Computed values

formula; space group; theory; result
Hf2AgNa3Se6; C2/m, monoclinic; HSE06; "computed minimum direct band gap 2.04 eV; computed energy gap including spin-orbit interaction 2.02 eV; computed smallest direct gap including spin–orbit coupling (SOC) 2.02 eV"
Zn2Cu4La; I4/mmm, tetragonal; r2SCAN; "La 5d projected DOS at the Fermi level (states/eV per La atom) 0.93; La 4f projected DOS at the Fermi level (states/eV per La atom) 0.12; Cu 3d projected DOS at the Fermi level (states/eV per Cu atom) 0.078; Zn 3d projected DOS at the Fermi level (states/eV per Zn atom) 0.008"
NbFe2Pd9; P4/mmm; r2SCAN; "elastic stiffness constant C11 264 GPa; elastic stiffness constant C12 156 GPa; elastic stiffness constant C13 158 GPa; elastic stiffness constant C33 255 GPa; elastic stiffness constant C44 108 GPa; elastic stiffness constant C66 110 GPa"
NiGdRbO3; Cmcm, orthorhombic; r2SCAN+U; "mean Rb Bader volume 26.6 Å³; mean Gd Bader volume 14.8 Å³; mean Ni Bader volume 11.2 Å³; mean O Bader volume 17.2 Å³"
MgFe4P4O16; P-1, triclinic; r2SCAN+U; "mean net atomic charge of Mg from Bader analysis 1.79 e; mean net atomic charge of Fe from Bader analysis 1.73 e; mean net atomic charge of P from Bader analysis 3.89 e; mean net atomic charge of O from Bader analysis -1.52 e"
SnV3Ta2; P63/mmc, hexagonal; r2SCAN; "5p-projected electron count per Sn site in the occupied bands 3.1; occupied Sn 5p band center relative to the Fermi level -3.65 eV"
C4H11BBrF4N; P21/m; HSE06; "computed minimum direct band gap 6.70 eV; computed energy gap including spin-orbit interaction 6.64 eV"
ScCuCaSe3; Cmcm, orthorhombic; HSE06; computed band gap 1.51 eV
arsenopyrite-type FeAsTe; -; r2SCAN shifted to the HSE06 gap; "refractive index along the b axis at 589 nm 4.95; 589 nm refractive index for polarization 35° off the c-axis 5.01; refractive index for 589 nm light polarised at an angle of 11° to the a-axis 5.24"
Zr12PdZn3; P4/mmm; r2SCAN; "color coordinate L* 83; a* 0.00; b* 8; chroma in the CIE L*a*b* colour space 8"
Ba2Ir3PdSb4; P-4m2; r2SCAN; "Ba 5d projected DOS at the Fermi level (states/eV per Ba atom) 0.43; Ir 5d projected DOS at the Fermi level (states/eV per Ir atom) 0.69; Pd 4d projected DOS at the Fermi level (states/eV per Pd atom) 0.36; Sb 5s projected DOS at the Fermi level (states/eV per Sb atom) 0.031; Sb 5p projected DOS at the Fermi level (states/eV per Sb atom) 0.42"
Pt8Y3Sr; P3m1, trigonal; r2SCAN; formation enthalpy -1.04 eV per atom